Simulation summary

(101)-oriented Fe1 Ga5 Ru4 surface (P4/mmm), 11.7 Å film by DFT-HSE06 (remark: doubtful) → WF 3.86 eV